IrAu$_{8}$ (I4/mmm), (110)-oriented surface, slab thickness = 6.1 Å by LDA -> calculated VBM–CBM gap 0.0 eV
La$_{6}$PSb$_{5}$ (C2/m) by PBEsol -> calculated VBM–CBM gap 0.0 eV
Y$_{6}$Zn$_{5}$Al (Cmmm), (010)-oriented surface, slab thickness = 7.5 Å by HSE06 -> calculated VBM–CBM gap 0.0 eV
BeZn$_{2}$STe$_{2}$ (P6$_{3}$mc), (10-10)-oriented surface, slab thickness = 3.5 Å by HSE12+SOC -> calculated VBM–CBM gap 3.2 eV
Ta$_{5}$W$_{4}$Zn (P4/mmm), (101)-oriented surface, slab thickness = 9.5 Å by HISS -> calculated VBM–CBM gap 0.0 eV
YbAuSb, slab model of the (10-10) surface, ≈8 Å thick, Au → Cu substitution at the outermost Au sites by HSE06 (remark: doubtful) -> calculated VBM–CBM gap 0.6 eV
Ta2RuAl3 (P63/mmc), (10-10) surface, 8.8 Å film by HSEsol+SOC -> calculated VBM–CBM gap 0.0 eV
MgYAu$_{4}$Zn$_{2}$ (R-3m), (11-20)-oriented surface, slab thickness = 9.0 Å by PBEsol -> calculated VBM–CBM gap 0.0 eV
Ti$_{4}$V$_{2}$PdAu (Pm) by HSE12s -> calculated VBM–CBM gap 0.0 eV
Mo$_{3}$Co (Pm-3n) by MVS -> calculated VBM–CBM gap 0.0 eV
Ge$_{2}$Bi$_{2}$Se$_{5}$ (Cm) by HSEsol -> calculated VBM–CBM gap 0.6 eV
Mg2ZnHgSi4As8 (Pm) by LDA -> calculated VBM–CBM gap 0.0 eV
SnCuAg2Se4 (I-42m, No. 121), (100) face, slab thickness = 14.2 Å by PBEsol -> calculated VBM–CBM gap 0.0 eV
Mn$_{2}$IrPtSn$_{2}$ (P-4m2) by PBEsol+DMFT -> calculated VBM–CBM gap 0.0 eV
CoPt$_{2}$Cu$_{4}$ (Immm), (100)-oriented surface, slab thickness = 6.7 Å by PBEsol -> calculated VBM–CBM gap 0.0 eV
Au$_{3}$AgSn$_{2}$ (Cmcm), (010)-oriented surface, slab thickness = 7.6 Å by HSE12s -> calculated VBM–CBM gap 0.0 eV